DFT results

[CCSD(T)-corrected RPA+rSE//r2SCAN+rVV10] MeOH adsorbed on Si(100)-(2×1), with one Cl on each dimer atom, molecular adsorption, coverage 0.85 nm⁻² (remark: not checked against measurements): adsorption energy, negative when adsorption is favourable = -0.21 eV
[rev-vdW-DF2//r2SCAN+rVV10] RuCp2 adsorbed on amorphous SiO2 with 2.1 OSiMe3 and 2.1 OH per nm², molecular adsorption, coverage 0.69 nm⁻² (remark: not checked against measurements; distant slab atoms move, so it may depend on the cell's size; one small patch, and a learned potential made the glass; the surface is metastable, as it has a lower form): adsorption energy, negative when adsorption is favourable = -0.74 eV
[r2SCAN+rVV10] bis(1-dimethylamino-2-methyl-2-propoxo)tin adsorbed on hydroxylated α-Al2O3(0001), with 15.3 bridging OH per nm², coverage 0.73 per nm², intact (remark: not checked against measurements; partly dissociated, with a bond stretched by over 18%): adsorption energy, negative when adsorption is favourable = -1.41 eV
[ωB97M-V//r2SCAN+rVV10] HfI4/fluorinated m-HfO2(-111) (18.3 F nm⁻²), molecular adsorption, coverage 0.76 nm⁻² (remark: not checked against measurements; the surface is metastable, as it has a lower form; at best metastable, as a reacted form is lower in r2SCAN+rVV10; a bond of the surface opens): adsorption energy, negative when adsorption is favourable = -1.25 eV
[r2SCAN+rVV10] CF4 on clean Mo(110), molecular adsorption, coverage 0.89 nm⁻² (remark: this method missed its lab check): adsorption energy, negative when adsorption is favourable = -0.21 eV
[vdW-DF2] C2H6 on clean Ru(0001), molecular adsorption, coverage 0.99 nm⁻² (remark: the same calculation in r2SCAN+rVV10 missed its lab check): adsorption energy, negative when adsorption is favourable = -0.22 eV
[RPBE-D3//r2SCAN+rVV10] atomic O adsorbed on graphite(0001), coverage 0.77 per nm² (remark: not checked against measurements): adsorption energy, negative when adsorption is favourable = -1.71 eV, adsorption energy with respect to 1/2 O2(g) = 1.19 eV